Computed values

Formula  Case  Theory  Remark  log₁₀ of the net reaction rate per surface site (s⁻¹) at 150 °C, side reactions ignored  log₁₀ of the net reaction rate per surface site (s⁻¹) at 250 °C, side reactions ignored  log₁₀ of the net reaction rate per surface site (s⁻¹) at 350 °C, side reactions ignored
a-SiO2 with a surface OH coverage of 4.1 per nm²  reaction O-[C3H9Si]* + HfCpCl3 → O-Hf(C5H5)Cl2* + [C3H9Si]Cl (HfCpCl3 = trichloro(cyclopentadienyl)hafnium) at a full inhibitor layer of (dimethylamino)trimethylsilane (bound by SiMe3(NMe2) + H* → SiC3H9* + C2H7N; 2.8 per nm²), less one molecule per cell,, 1.45 nm² cell, gas at 10 Pa  transition-state theory on ωB97M-V//r2SCAN+rVV10  not checked against measurements; one patch of a glass that a learned potential made; the slab has a lower form; with estimated vibrations  -12.4  -10.4  -9.0